Computed values

[r2SCAN meta-GGA] AuPtGe3 (C2/m): theoretical E_gap = 0.00 eV
[r2SCAN+U] TaFeMg2O6 (R3): theoretical E_gap = 2.96 eV
[HSE06 hybrid DFT] WLi5Br8 (Cmmm): theoretical E_gap = 3.35 eV
[HSE06 hybrid DFT] FeMgRb2H6 (P-3m1): theoretical E_gap = 3.70 eV
[HSE06 hybrid DFT] C5H3AgBrNO3S (C2/c): theoretical E_gap = 3.81 eV
[HSE06 hybrid DFT] GaGePo (R-3m): theoretical E_gap = 0.16 eV
[r2SCAN meta-GGA] Sc3Zr2TaN6 (C2/m): theoretical E_gap = 0.00 eV
[HSE06 hybrid DFT] Cr2K2AsSe6 (C2/m): theoretical E_gap = 0.59 eV
[HSE06 hybrid DFT] InCl5 (P2/m): theoretical E_gap = 3.16 eV
[HSE06 hybrid DFT] AuCo5S8 (F-43m): theoretical E_gap = 0.00 eV
[HSE06 hybrid DFT] Tc2K4OCl10 (I4/mmm): theoretical E_gap = 2.98 eV
[HSE06 hybrid DFT] EuHfP2 (R-3m): theoretical E_gap = 0.00 eV
[HSE06 hybrid DFT] SnAgLaSr (F-43m): theoretical E_gap = 0.00 eV
[r2SCAN meta-GGA] Sr6ZnIn5 (Cmmm): theoretical E_gap = 0.00 eV
[r2SCAN meta-GGA] CuYCaSe3 (Cmcm): theoretical E_gap = 1.31 eV
[HSE06 hybrid DFT] Cs2S2O8 (P21/c): theoretical E_gap = 6.27 eV
[HSE06 hybrid DFT] SnAgBaNaSe4 (I-4): theoretical E_gap = 1.67 eV
[r2SCAN+rVV10] Hg3Se2Br2 (C2/m): theoretical E_gap = 1.75 eV; vs experiment: band gap 2.22 eV (direct)
[HSE06 hybrid DFT] MgS2O7 (P-1): theoretical E_gap = 7.87 eV
[r2SCAN meta-GGA] Cu8Ni4Y (I4/mmm): theoretical E_gap = 0.00 eV
[HSE06 hybrid DFT] ordered SnSe0.5S1.5 (Pmn21): theoretical E_gap = 1.62 eV
[r2SCAN+rVV10] AlKCs2P2 (Ibam): theoretical E_gap = 1.52 eV
[r2SCAN meta-GGA] Pt6RhSb (P4/mmm): theoretical E_gap = 0.00 eV
[HSE06 hybrid DFT] LaCaN (P4/nmm): theoretical E_gap = 0.00 eV